First-principles data

Compound	Space group	Method	Result	observed
MgNb2Co3Sb3	Cc	DFT (r2SCAN)	B_0 146 GPa	-
Sr2Rh4GaSn3	P-4m2	DFT (r2SCAN)	strontium electric field gradient (V_zz) 0.93 ×10²¹ V/m²; EFG asymmetry (Sr) 0.44; absolute value of the nuclear quadrupole coupling constant of strontium 6.89 MHz; max. NQR freq. (Sr) 1.13 MHz; gallium electric field gradient (V_zz) -0.37 ×10²¹ V/m²; EFG asymmetry (Ga) 0.00	-
Co5RhS8	F-43m	DFT (r2SCAN)	volume scaling exponent of the magnetic moment 2.19; modulus of hydrostatic compression 115 GPa	-
ScWB4	Immm	DFT (r2SCAN)	B_0 271 GPa	-
HgFeBr4	P-42c	r2SCAN+U+rVV10	Fe-projected spin moment magnitude from a calculation with spin-orbit coupling 3.56 μ_B	-
MoO(PO4)	Pnma	r2SCAN+U	C44 25.8 GPa; C55 55.3 GPa; C66 33.3 GPa	-
perovskite SrUO3	-	r2SCAN+U	modulus of rigidity 48.5 GPa; Young's modulus E 129 GPa; Poisson ratio 0.33; crystal density 7.69 g/cm³; modulus of hydrostatic compression 124 GPa; universal anisotropy index A^U 0.19	density 7.78 g/cm³ (perovskite, from unit-cell volume)
NiIr5	Cm	DFT (r2SCAN)	nickel 3d occupation number per atom 8.7; band center ε_3d − E_F of occupied Ni states -2.15 eV; iridium 5d occupation number per atom 7.8; band center ε_5d − E_F of occupied Ir states -4.06 eV	-